First-principles data

| Formula | Space group | Theory | Result |
|---|---|---|---|
| AgCd$_{2}$GaTe$_{4}$ | I$\bar{4}$2m, #121 | phonons at Γ and the response to a field (r²SCAN+rVV10) | zero-frequency dielectric constant ε(0) given to AMSET 11.2; effective polar-mode energy E$_{po}$ 20 meV |
| SrSnBr$_{4}$ | C2/m, #12 | HSE06 hybrid DFT | computed minimum vertical gap between the valence and conduction bands 3.57 eV; volumetric mass density 3.56 g cm⁻³; ΔE vs. competing phases 19 meV/atom |